Computed values

When AlN (P63mc) at a doping level of 1.3×10²¹ cm⁻³ (2.78% substitution of N by S) (periodic array of neutral dopants, at the undoped r2SCAN lattice, site symmetry m, no spin-orbit coupling) is calculated with HSE06 on r²SCAN geometries (remark: not checked against measurements; one dopant per cell can't show mixed charge states), the number of free carriers per dopant in the host's bands is 0.00.
We ran DFT-r2SCAN on cubic SrTiO3 (Pm-3m) with a 3.7% Ge fraction on the Ti sublattice (6.2×10²⁰ cm⁻³) (periodic array of neutral dopants, at the undoped r2SCAN lattice, no spin-orbit coupling) (remark: not checked against measurements) and found that its number of free carriers per dopant in the host's bands is 0.00.
When MgZnO2 (Pmc2₁) with 12.5% Ge substitution for Zn (2.6×10²¹ cm⁻³) (ordered alloy, periodic array of neutral dopants, at the undoped r2SCAN lattice, site symmetry m, no spin-orbit coupling) is calculated with TASK on r²SCAN geometries (remark: not checked against measurements; the host is distorted throughout the cell; another form is close in energy, and other methods may prefer it; one dopant per cell can't show mixed charge states), the number of free carriers per dopant in the host's bands is 0.00.
We ran TASK on r²SCAN geometries on R3m InGaZnO4 with Pb substituted for 6.25% of the Ga atoms (7.7×10²⁰ cm⁻³) (crystal with Ga and Zn in separate layers, periodic array of neutral dopants, at the undoped r2SCAN lattice, no spin-orbit coupling) (remark: not checked against measurements; one dopant per cell can't show mixed charge states) and found that its number of free carriers per dopant in the host's bands is 0.00.
We ran LAK on r²SCAN geometries on tellurium-doped P6₃mc AlN with 1.39% substitution on the nitrogen sublattice (6.7×10²⁰ dopant atoms/cm³) (periodic array of neutral dopants, at the undoped r2SCAN lattice, site symmetry m, no spin-orbit coupling) (remark: not checked against measurements; one dopant per cell can't show mixed charge states) and found that its number of free carriers per dopant in the host's bands is 0.00.
We ran r²SCAN on r²SCAN+rVV10 geometries on oxygen-doped 2H-MoSe2 (P63/mmc) at a doping level of 6.7×10²⁰ atoms/cm³ (2.08% Se-site substitution) (bulk layered crystal, periodic array of neutral dopants, at the undoped r2SCAN+rVV10 lattice, no spin-orbit coupling) (remark: not checked against measurements) and found that its number of free carriers per dopant in the host's bands is 0.00.
When cubic BN (F-43m) with a 3.12% C fraction on the B sublattice (2.7×10²¹ cm⁻³) (periodic array of neutral dopants, at the undoped r2SCAN lattice, site symmetry 3m, no spin-orbit coupling) is calculated with HSE06 on r²SCAN geometries (remark: not checked against measurements; one dopant per cell can't show mixed charge states), the number of free carriers per dopant in the host's bands is 0.00.
We ran HSE06 on r²SCAN geometries on α-Ga2O3 (R-3c) with Al on 3.12% of the Ga sites (1.3×10²¹ cm⁻³) (periodic array of neutral dopants, at the undoped r2SCAN lattice, no spin-orbit coupling) (remark: not checked against measurements) and found that its number of free carriers per dopant in the host's bands is 0.00, its calculated band gap of the undoped host is 4.616 eV and its calculated gap between the doped cell's filled and empty bands (at the sampled k-points) is 4.641 eV.